{"compound": "NbWMoS6", "space_group": "P3m1, #156", "method": "GFN1-xTB (tight binding)", "density of states within about 0.4 eV of the Fermi level [states/eV per atom]": 0.326}
{"compound": "Ti4ZnGeC2", "space_group": "P-6m2", "system": "(11-20) surface, 4.6 Å film", "method": "DFT (r2SCAN)", "work function [eV]": 3.5}
{"compound": "MgCN2", "space_group": "I-42d, #122", "method": "hybrid DFT (HSE06)", "lattice constant a [Å]": 9.038, "lattice constant c [Å]": 5.505, "density [g/cm³]": 1.900, "mean distance to the nearest neighbour [Å]": 1.426, "shortest distance between two atoms [Å]": 1.219}
{"compound": "Pd3Ge4", "space_group": "R-3m, #166", "method": "DFT (PBEsol)", "calculated band gap [eV]": 0.0}
{"compound": "W2Pt3Pd", "space_group": "Pmm2", "system": "neutral W vacancy (next to 4 Pd, 6 Pt and 2 W), 36-atom cell", "method": "DFT (r2SCAN)", "density of states within about 0.4 eV of the Fermi level [states/eV per atom]": 0.543}
{"compound": "PdFeCl4", "space_group": "I-4, #82", "system": "neutral antisite iron on the palladium sublattice (Fe_{Pd}), 24-atom cell", "method": "DFT (r2SCAN)", "calculated widest gap near the Fermi level [eV]": 0.226, "calculated gap between filled and empty levels [eV]": 0.000}
{"compound": "Ca2LaZn2Ga2", "space_group": "R-3m", "method": "DFT (PBEsol)", "remark": "without LO-TO splitting", "highest zone-center phonon [cm⁻¹]": 206}
{"compound": "ordered AgTe0.5SSe0.5", "space_group": "Cmc21, #36", "method": "PET-OMAD-S (machine-learned potential)", "bulk modulus [GPa]": 41}
{"compound": "CoCuSn2", "space_group": "P-6m2", "system": "neutral Co vacancy, 32-atom cell", "method": "hybrid DFT (HSE06)", "density of states within about 0.4 eV of the Fermi level [states/eV per atom]": 0.434}
{"compound": "ZrTi4VN6", "space_group": "P1, #1", "system": "neutral antisite vanadium on the titanium sublattice (site 2 of 4), 36-atom cell", "method": "DFT (r2SCAN)", "mean outward shift of the defect site's first shell of neighbours [Å]": 0.006, "largest shift of a host atom [Å]": 0.202}
{"compound": "CaO3(0 1 0) slab", "space_group": "Aea2, #41", "system": "9.1 Å film", "method": "MACE-MPA-0 (machine-learned potential)", "surface energy [J/m²]": 0.5}
{"compound": "In2B25P27", "space_group": "I-4m2, #119", "system": "middle pair", "method": "SevenNet-0 (machine-learned potential)", "interaction energy of the pair (negative for attraction) [eV]": -0.166}
{"compound": "ordered Hf0.75Ti0.25Bi", "space_group": "Pmmn, #59", "system": "neutral vacancy on the hafnium sublattice (V_{Hf}) (next to 5 Bi, 3 Hf and 1 Ti), 32-atom cell", "method": "r2SCAN+D3(BJ)", "density of states within about 0.4 eV of the Fermi level [states/eV per atom]": 0.709}
{"compound": "Nb2Se(1 0 0) slab", "space_group": "C2/m, #12", "system": "6.9 Å film", "method": "hybrid DFT (HSE06)", "remark": "doubtful", "density of states within about 0.2 eV of the Fermi level [states/eV per atom]": 0.486}
{"compound": "Ca5Zn4Ge", "space_group": "P4/mmm, #123", "method": "PET-OMat-S (machine-learned potential)", "lowest optical phonon at the zone centre (negative if imaginary) [cm⁻¹]": 48.88}
{"compound": "Rb2MnCl4", "space_group": "I4/mmm, #139", "system": "bromine atom occupying a chlorine lattice site (Br_{Cl}) (next to 1 Mn), 1 in 16", "method": "hybrid DFT (HSE06)", "calculated widest gap near the Fermi level [eV]": 5.166, "calculated gap between filled and empty levels [eV]": 5.166, "net spin moment of the cell [μB]": 0.000, "largest spin moment on one atom [μB]": 4.593}
{"compound": "A15 Mo3Ir", "method": "vdW-DF2", "density of states within about 0.4 eV of the Fermi level [states/eV per atom]": 1.135}
{"compound": "La2Zn2In", "space_group": "P4/mbm, #127", "method": "WC", "density of states within about 0.4 eV of the Fermi level [states/eV per atom]": 0.846}
{"compound": "SrPdAl3", "system": "(100) film, about 13 Å thick", "method": "HISS", "calculated band gap [eV]": 0.0}
{"compound": "ordered Ga0.6Al0.4As0.4Sb0.6(1 0 0) slab", "space_group": "I-4m2, #119", "system": "8.4 Å film", "method": "MACE-MPA-0 (machine-learned potential)", "remark": "doubtful: the cells may differ in a second way, such as a distortion that only some of them made, so their differences needn't come from the stated change", "surface energy [J/m²]": 0.5}
{"compound": "Ba4SrMg3Si4", "space_group": "Pm, #6", "method": "LAK", "remark": "doubtful: it includes the strain energy of another functional's geometry", "energy of mixing from BaSrSi and BaMgSi in the Pnma structure [meV/atom]": 24.31}
{"compound": "TiPtO4(1 1 0) slab", "space_group": "I41md, #109", "system": "13.8 Å film", "method": "HSE12+SOC", "calculated smallest direct gap [eV]": 2.428}
{"compound": "Pd2InSb", "space_group": "P21/c, #14", "method": "SevenNet-l3i5 (machine-learned potential)", "bulk modulus [GPa]": 96}
{"compound": "CdHg11S12", "space_group": "Pm, #6", "method": "DFT (PBEsol)", "formation energy [eV per atom]": -0.2}